Simulation summary

compound  system  method  remark  result
C2* → 2 C* on the Ni(111) surface  -  rev-vdW-DF2  not checked against measurements  reaction energy E_rxn, non-interacting separate adsorbates 0.36 eV
rearrangement of Ti(NH2)Br2* into Ti(HBr)(NH)Br* on the N/Ti termination of TiN(100)  -  optB88-vdW//rev-vdW-DF2  this method puts whole depositions too far uphill  reaction energy E_rxn, non-interacting separate adsorbates 2.39 eV
CCHCHCHCCCH2CO* → CH2CCCHCHCHC* + CO* on Rh(211)  -  RPBE//rev-vdW-DF2  not checked against measurements  reaction energy E_rxn, non-interacting separate adsorbates -1.18 eV
CH2NH* → CH2* + NH* on Mo(110)  -  rev-vdW-DF2  not checked against measurements  reaction energy E_rxn, non-interacting separate adsorbates -0.95 eV
clean (110) facet of W  reaction MoCl5 → MoCl4* + Cl* at a full inhibitor layer of C6H6 (bound by C6H6 → C6H5* + ½ H2; 2.7 per nm²), less one molecule per cell,, 1.48 nm² periodic slab model  r²SCAN+rVV10  not checked against measurements  energy of the adsorbed products relative to the separated reactants -5.90 eV
phosphosilicate glass with one P to eight Si (modelled as Si32P4O74)  reaction Si-O + NH3 → Si-NH2 + H-O of one molecule with one Si-O bond, at one 1.65 Å bond picked for a low transition state, with the attacked Si bonded to 4 O, and the leaving O to 1 P and 1 Si at an angle of 153° to the bond  PBE0-D3(BJ) on r²SCAN+rVV10 geometries  the same calculation in r2SCAN+rVV10 missed its lab check on reaction energies; the glass is a bond-switching model  Δ_rE relative to the infinitely separated molecule and glass, negative if exoergic 0.31 eV
amorphous-phase HfO2  reaction Hf-O + H2O → Hf-OH + H-O of one molecule with one Hf-O bond, single representative site, r(Hf–O) = 2.2 Å, 6 O on the attacked Hf, 4 Hf on the leaving O, angles to the bond 99°/102°/105°  r²SCAN on r²SCAN+rVV10 geometries  the same calculation in r2SCAN+rVV10 missed its lab check on reaction energies; a learned potential made the glass; other bonds change too; the search is unsure in glasses with a metal; the attacked bond doesn't fully break  Δ_rE relative to the infinitely separated molecule and glass, negative if exoergic 1.30 eV
otherwise hydrogen-covered 4H-SiC(000-1)  reaction SiCl2(g) → SiCl2* (addition to dangling bonds; one Si atom bonds to the bare site) at a bare C atom, neighbouring C capped by H, 0.98 nm² simulation cell  ωB97M-V//r²SCAN+rVV10  not checked against measurements  energy of reaction, from isolated reactants to product -2.47 eV
amorphous WO3 surface bearing 4.1 OH groups per square nanometer, a model of the native oxide on W metal  reaction O-H* + MoOCl4 → O-MoCl4(OH)*, 1.46 nm² periodic slab model  HSE06-D3(BJ)//r²SCAN+rVV10  not checked against measurements; one patch of a glass that a learned potential made; other bonds change too  energy of the adsorbed products relative to the separated reactants -0.35 eV
amorphous MoO3 with 4.1 OH per nm² (a model of molybdenum's native oxide)  reaction OH* + aniline → NHPh* + H2O, 1.46 nm² cell  r²SCAN+rVV10  not checked against measurements; one patch of a glass that a learned potential made  E(separated products) − E(separated reactants) -0.11 eV
CH2C(C)CO* → CH2CC* + CO* on Ru(10-15)  -  r²SCAN+rVV10//rev-vdW-DF2  not checked against measurements  reaction energy E_rxn, non-interacting separate adsorbates -0.96 eV
elementary step NH3(ads) + F(ads) → NH2(ads) + HF(ads) on the Si-terminated (111) surface of CoSi2  -  r²SCAN+rVV10//rev-vdW-DF2  not checked against measurements  reaction energy E_rxn, non-interacting separate adsorbates 0.99 eV
reaction of adsorbed NH3 with adsorbed Cl to give adsorbed NH2 and HCl on silicon-terminated IrSi(011) (lattice constants b < a < c)  -  r²SCAN+rVV10//rev-vdW-DF2  not checked against measurements  reaction energy E_rxn, non-interacting separate adsorbates 1.56 eV
the reaction CH3NC(CH3)NCH2* → CH3CNCH3* + CH2N* on Al/Sc-terminated Al3Sc(111)  -  rev-vdW-DF2  not checked against measurements  reaction energy E_rxn, non-interacting separate adsorbates -0.19 eV
otherwise H-saturated Si(001)(2×1) containing rebonded SB steps  reaction BH2* + H* → BH* + H2(g) (elimination from an adsorbed fragment; the group's H leaves with the other site's H) at two neighbouring rebonded atoms at a step's foot (Si-BH2 and Si-H), 4.73 nm² simulation cell  HSE06-D3(BJ)//r²SCAN+rVV10  not checked against measurements; the initial surface has a lower form; the surface rearranged as it relaxed  reaction energy including product desorption, at the best site found 0.97 eV
Si2H6* → SiH3SiH2* + H* on Si-terminated C54-TiSi2(111) with 10.3 Cl/nm² preadsorbed  periodic surface cell of 1.36 square nanometres  rev-vdW-DF2  not checked against measurements; the surface itself rearranges; the layer rearranges into a lower form than its reference; an adsorbed state may be short-lived; it may split as it lands; the layer rearranges into a higher form than its reference, and a lower one may exist; the layer has a lower arrangement that the search missed; may include a further rebuilding of the surface  reaction energy E_rxn, non-interacting separate adsorbates -0.34 eV